DFT results

GaN in the B4 (wurtzite) structure, film orientation (0001), biaxial strain ε = 0% / r²SCAN (remark: not checked against measurements) / k_t²: 1.4 %
wurtzite Al0.83Sc0.17N with Y on 8.33% of the cation sites, stress-free, one quasi-random Al36Sc8Y4N48 cell / r²SCAN (remark: the same calculation in r2SCAN+rVV10 missed its lab check) / k_t²: 13.9 %
wurtzite-structure AlN with 25% of its cation sites occupied by La, cell and ions relaxed to zero stress, single Al36La12N48 SQS cell / DFT-LDA (remark: the same calculation in r2SCAN+rVV10 missed its lab check) / k_t²: 4.2 %
wurtzite AlN with Ti on 4.17% of the cation sites and C on 4.17% of the anion sites, stress-free, one quasi-random Al46Ti2C2N46 cell / DFT-LDA (remark: the same calculation in r2SCAN+rVV10 missed its lab check) / k_t²: 8.3 %
wurtzite-type AlN with In substituting 16.7% of the cations in c-axis-oriented columns, Al40In8N48 supercell, zero stress / r²SCAN (remark: the same calculation in r2SCAN+rVV10 missed its lab check) / k_t²: 5.8 %
wurtzite GaN with Mg on 12.5% of the cation sites and Hf on 12.5% of the cation sites, stress-free, one quasi-random Ga36Mg6Hf6N48 cell / DFT-LDA (remark: not checked against measurements) / k_t²: 7.7 %
wurtzite-structure GaN with 8.33% of its cation sites occupied by Gd, (0001) film, ε_xx = ε_yy = +1%, single SQS cell (Ga44Gd4N48) / GGA-PBEsol (remark: not checked against measurements) / k_t²: 4.0 %
wurtzite-structure AlN with 50% of its cation sites occupied by Y, cell and ions relaxed to zero stress, single Al24Y24N48 SQS cell / r²SCAN (remark: the same calculation in r2SCAN+rVV10 missed its lab check) / k_t²: 20.7 %
wurtzite AlN in which Si replaces 2.08% of the cations and C replaces 2.08% of the anions, cell and ions relaxed to zero stress, single Al47SiCN47 SQS cell / HSE (remark: the same calculation in r2SCAN+rVV10 missed its lab check) / k_t²: 7.0 %
wurtzite-structure GaN with 50% of its cation sites occupied by Sc, (0001) film, ε_xx = ε_yy = 0%, single SQS cell (Ga24Sc24N48) / GGA-PBEsol (remark: not checked against measurements) / k_t²: 27.1 %
wurtzite-structure Al0.83Sc0.17N with 33.3% of its cation sites occupied by Ga, cell and ions relaxed to zero stress, single Al24Ga16Sc8N48 SQS cell / r²SCAN+rVV10 (remark: this method missed its lab check) / k_t²: 7.6 %
wurtzite-structure Al0.83Sc0.17N with 8.33% of its cation sites occupied by La, cell and ions relaxed to zero stress, single Al36Sc8La4N48 SQS cell / HSE (remark: the same calculation in r2SCAN+rVV10 missed its lab check) / k_t²: 12.7 %
wurtzite-structure ZnO with 66.7% of its cation sites occupied by Mg, (0001) film, ε_xx = ε_yy = -3%, single SQS cell (Mg32Zn16O48) / r²SCAN+rVV10 (remark: not checked against measurements) / k_t²: 8.5 %
wurtzite-structure Al0.75Sc0.25N with 4.17% of its cation sites occupied by Lu, cell and ions relaxed to zero stress, single Al34Sc12Lu2N48 SQS cell / r²SCAN (remark: the same calculation in r2SCAN+rVV10 missed its lab check) / k_t²: 15.4 %
wurtzite-structure AlN with 8.33% of its cation sites occupied by B, (0001) film, ε_xx = ε_yy = -3%, single SQS cell (Al44B4N48) / r²SCAN+rVV10 (remark: this method missed its lab check) / k_t²: 1.2 %
Zn/Zr co-substituted wurtzite Al0.75Sc0.25N with cation-site fractions of 2.08% Zn and 2.08% Zr, cell and ions relaxed to zero stress, single Al34Sc12ZrZnN48 SQS cell / HSE (remark: the same calculation in r2SCAN+rVV10 missed its lab check) / k_t²: 16.1 %